Calculated properties

Q: What does PBEsol give for the monoclinic GaCdAgTe3(010) surface (space group Cm) (6.7 Å film)?
A: The surface energy σ is 0.28 J m-2.